The (10-10) surface of Pd2Sn [P-62m] (6.4 Å film) was studied in HSE06 hybrid DFT, where its E_vac − E_F equals 4.59 eV. Within r2SCAN+D3(BJ)-ATM, AuBa4Sr (0 1 0) [P2_1/m] (12.5 Å film) is found to have a surface energy σ of 0.40 J m⁻². Within HSE06 hybrid DFT, discandium carbide (10-11) [R-3m] (14.1 Å film) is found to have a calculated E_g of 0.00 eV. Hf2InRh2 (1 0 0) [P4/mbm] (3.8 Å film) was studied in r2SCAN meta-GGA (remark: doubtful), where its density of states within about 0.2 eV of the Fermi energy equals 0.729 states/eV per atom. Within SevenNet-0 (machine-learned potential), PdSr2Zn [R3m] (remark: without LO-TO splitting) is found to have a top zone-centre optical mode of 161 1/cm. Within HSE06 hybrid DFT, NiPt (0 0 1) [I4_1/amd] (9.5 Å film) (remark: doubtful: it includes the strain energy of another functional's geometry) is found to have a surface energy σ of 1.79 J m⁻². Ag3AuCd2O8 [P-1] was studied in HSE06 hybrid DFT, where its alloy formation enthalpy from the I41/a parent compounds Ag2CdO4 and Au2CdO4 equals -2.698 meV per atom. The neutral point defect V_{Pt} (next to 8 Pt and 4 W) in NiPt6W [P4/mmm] (32-atom cell) was studied in DFT (PBEsol), where its density of states within about 0.4 eV of the Fermi energy equals 1.087 states/eV per atom, its spin polarization ratio near the Fermi energy equals -8.01 % and its maximum site-projected spin moment equals 0.235 μ_B. The point defect P_{C} (next to 3 Hf and 3 Zr) in C2Hf2N3Zr3 [R3m] (1 in 8) was studied in SevenNet-l3i5 (machine-learned potential), where its substitution energy E_sub equals 0.25 eV. The (10-10) surface of AgAl5 [P-3m1] (7.4 Å film) was studied in PET-OMAD-S (machine-learned potential), where its surface energy σ equals 1.00 J m⁻². Te substituting for I in NpOI [P4/nmm] (1 in 8) was studied in TM (remark: doubtful: it includes the strain energy of another functional's geometry), where its substitution energy E_sub equals -0.09 eV. Y substituting for U in UIr2 [Fd-3m] (1 in 8) was studied in DFT (PBEsol), where its a equals 7.440 Å, its mean dopant–neighbour distance over the 16 closest atoms equals 3.145 Å and its relative change in mean atomic volume equals 0.387 %.